Calculated properties

Crystal  Symmetry  Method  Electric field gradient V_zz at the Bi site [10²¹ V/m²]  Bismuth quadrupole asymmetry parameter  Highest nuclear quadrupole resonance frequency of ²⁰⁹Bi [MHz]
Ca4BiO4  I4/mmm  r2SCAN meta-GGA  53.46  0.00  90.9